orthorhombic Ag4Pd2InSb (space group Immm, no. 71)
functional: DFT (PBEsol)
remark: doubtful: the cell and its end members may not have kept one structure
ΔE_mix vs. I4/mmm Ag6InSb and I4/mmm Pd6InSb: -32.80 meV per atom